First-principles data

PBEsol run on C54 Lu1 Nb26 Ti1 V26 (space group P3̄m1) finished: net spin moment = 0.00 μB/atom
r2SCAN run on C1 N4 Sc2 Ti3 (space group I4/mmm) finished: crystal density = 4.85 g cm⁻³, ΔE vs. competing phases = 16 meV per atom, cohesive energy (E_coh) = 6.74 eV atom⁻¹, D(E_F) = 0.21 per eV per atom